Simulation summary

We ran GGA-PBE on Fe2HF (P-4m2, no. 115) (at 6 GPa) and found that its cell volume per atom is 9 Å³/atom.